Computed values

With hybrid DFT (HSE06), we obtain for Ho<sub>6</sub>WO<sub>12</sub> [R-3, rhombohedral] (remark: 4f levels left out) a calculated bandgap of 4.48 eV.

With DFT (r2SCAN), we obtain for tetragonal Cd4TeSeS2 [I-42m] a calculated bandgap of 1.11 eV.

With TASK, we obtain for Mg4CdS5 [I-4m2] a calculated bandgap of 4.59 eV.

Calculations on CuGePS [Pca21] with hybrid DFT (HSE06) yield a calculated bandgap of 1.26 eV.